Simulation summary

## CoNiCu2 (P2/m, #10)
MACE-MPA-0 (machine-learned potential) results
formation energy per atom: 0.08 eV/atom